DFT results

[DFT (r2SCAN)] a-Al2O3/a-InGaZn4O7 interface with a nearby oxygen vacancy, 2.2 Å into the amorphous InGaZn4O7 from interface 1, at a site bonded to 4 Zn (remark: one site in one model; the glass itself may hold the carrier; a lower structure may be missing; the same calculation in HSE06 missed its lab check): (+2/0) charge transition level above the VBM of amorphous InGaZn4O7 = 0.98 eV
[hybrid DFT (HSE06)] oxygen vacancy with incorporated sulfur near the interface between amorphous HfO2 and the amorphous InGaZn4O7 beneath it, 0.2 Å into the amorphous HfO2 from interface 1 (remark: one site in one model; one charge is only metastable; includes a wider rearrangement of the stack; this method missed its lab check): (+4/+3) charge transition level above the VBM of amorphous InGaZn4O7 = 3.20 eV, (+2/+1) charge transition level above the VBM of amorphous InGaZn4O7 = 2.99 eV